DFT results

Q: What does r²SCAN give for La3Ga intermetallic (Pm-3m)?
A: The heat of formation is -0.3 eV per atom.

Q: What does r²SCAN give for Ni5Pt (Cmmm)?
A: The heat of formation is -0.1 eV per atom.

Q: What does r2SCAN+rVV10 give for BiCdO2Cl (P21/m)?
A: The heat of formation is -1.4 eV per atom.

Task: estimate the r2SCAN+U result for CrTaO4 (I41md).
Answer: heat of formation -2.9 eV per atom

Q: What does r²SCAN give for palladium phosphide (Pd3P) (Pnma)?
A: The heat of formation is -0.5 eV per atom.

Task: estimate the r2SCAN+U result for Rb16CoFe15F48 (Fmmm).
Answer: heat of formation -2.8 eV per atom

Q: What does r²SCAN give for TiMo3 intermetallic (Immm)?
A: The heat of formation is -0.1 eV per atom.

Task: estimate the r²SCAN result for hexagonal Pd2Ge (P-62m) (no spin).
Answer: heat of formation -0.5 eV per atom

Task: estimate the r²SCAN result for barium scandium oxide (Ba2Sc2O5) (Ima2).
Answer: heat of formation -3.4 eV per atom

Task: estimate the r²SCAN result for L12 MgAg3.
Answer: heat of formation -0.1 eV per atom

Q: What does r²SCAN give for calcium zinc oxide (CaZnO2) (P4/mmm)?
A: The heat of formation is -2.3 eV per atom.

Q: What does r2SCAN+rVV10 give for lithium beryllium silicate (C2221)?
A: The heat of formation is -2.9 eV per atom.

Task: estimate the r2SCAN+rVV10 result for mercury indium selenide (HgIn2Se3) (C2/m).
Answer: heat of formation -0.5 eV per atom

Task: estimate the r²SCAN result for Pt3Zn2 (P-3m1).
Answer: heat of formation -0.4 eV per atom

Q: What does r²SCAN give for Mg6Pb2Si (Immm)?
A: The heat of formation is -0.2 eV per atom.

Q: What does HSE06 give for calcium chromium vanadium oxide (Ca7CrV8O16) (P1)?
A: The heat of formation is -2.6 eV per atom.

Q: What does HSE06 give for Ag2ZnIn2S5 (Cm)?
A: The heat of formation is -0.6 eV per atom.

Q: What does r²SCAN give for yttrium nickel germanide (Y2NiGe) (Amm2)?
A: The heat of formation is -0.7 eV per atom.

Task: estimate the r²SCAN result for Nd3Ni3Bi4 intermetallic (I-43d).
Answer: heat of formation -0.7 eV per atom

Q: What does r²SCAN give for lanthanum iridium silicide (La2IrSi3) (P6/mmm)?
A: The heat of formation is -1.0 eV per atom.

Task: estimate the HSE06 result for zinc beryllium telluride (ZnBe2Te3) (Imm2).
Answer: heat of formation -0.5 eV per atom

Task: estimate the r2SCAN+U result for Sr2MnNbO6 (I4/m).
Answer: heat of formation -3.0 eV per atom

Q: What does r²SCAN give for Mg1 O8 P2 Ra2 (P21/c)?
A: The heat of formation is -3.0 eV per atom.

Q: What does r²SCAN give for iron cobalt silicide (FeCoSi) (P-3m1)?
A: The heat of formation is -0.3 eV per atom.

Q: What does r2SCAN+U give for Bi1 Mn8 O48 Te8 Y7 (P-1)?
A: The heat of formation is -2.2 eV per atom.

Q: What does r2SCAN+rVV10 give for ScTaRu2 intermetallic (Fm-3m)?
A: The heat of formation is -0.7 eV per atom.

Task: estimate the r²SCAN result for lanthanum gallium phosphide (La2GaP) (Cmcm).
Answer: heat of formation -1.2 eV per atom

Task: estimate the r²SCAN result for Y3Ni2Ga9 intermetallic (Immm).
Answer: heat of formation -0.6 eV per atom

Task: estimate the r²SCAN result for Cu5Au4Al (P-1).
Answer: heat of formation -0.1 eV per atom

Q: What does vdW-DF3-opt2 give for cesium rhodium phosphide (CsRhP) (P4/nmm)?
A: The heat of formation is -0.7 eV per atom.

Q: What does r²SCAN give for HfZrRu2 (Fm-3m)?
A: The heat of formation is -0.8 eV per atom.

Task: estimate the r2SCAN+rVV10 result for lanthanum bismuth telluride (La3BiTe2) (Cmmm).
Answer: heat of formation -1.7 eV per atom